DFT results

compound  space group  system  method  remark  substitutional energy [eV]
Y5Ge6  No. 65  tin substitutional on germanium (Sn_{Ge}) (9-fold site), on 1 of 18 sublattice sites  DFT (LDA)  doubtful: it includes the strain energy of another functional's geometry  0.5
In4Ga3AlN8  No. 35  silicon substitutional on indium (Si_{In}) (site 3 of 3), on 1 of 8 sublattice sites  PET-MAD-S 1.6 (machine-learned potential)  -  -2.5
CsCl-type ruthenium monoaluminide  -  yttrium substitutional on ruthenium (Y_{Ru}), on 1 of 16 sublattice sites  PET-MAD-S 1.6 (machine-learned potential)  -  1.5
La3AlO  No. 63  yttrium substitutional on lanthanum (Y_{La}) (15-fold site), on 1 of 18 sublattice sites  TM  doubtful: it includes the strain energy of another functional's geometry  -0.2